Q: What does r²SCAN give for MgInGa (P-62m)?
A: The electrons per atom (filled shells, Ga 4p) is 2.7 and the band centre from the Fermi level (filled shells, Ga 4p) is -2.78 eV.

Q: What does HSE give for SnSbF$_5$ (Pbcm)?
A: The calculated least direct gap is 5.27 eV, the calculated band gap with spin-orbit coupling is 5.23 eV and the calculated least direct gap with spin-orbit coupling is 5.23 eV.

Q: What does r²SCAN give for Mn$_2$SnS$_4$ (Imma)?
A: The states at Fermi level with spin-orbit coupling is 0.05 per eV per atom.

Q: What does r²SCAN give for K$_3$V$_5$O$_{14}$ (P31m)?
A: The distance to the next valence band is 0.01 eV.

Q: What does r²SCAN give for La$_2$PdSn$_3$ (Cm)?
A: The calculated band gap with spin-orbit coupling is 0.00 eV.

Q: What does r²SCAN give for MnCu$_4$Zn (P4/mmm)?
A: The mean Bader charge (Mn) is 0.65 e, the mean Bader charge (Cu) is -0.21 e and the mean Bader charge (Zn) is 0.21 e.

Task: estimate the r2SCAN+U+rVV10 result for Cs$_2$NaVCl$_6$ (Fm-3m).
Answer: other spins edge below the valence band top 0.79 eV and other spins edge above the conduction band bottom 1.18 eV

Task: estimate the HSE result for KAuO$_2$ (Cmcm).
Answer: calculated band gap 3.23 eV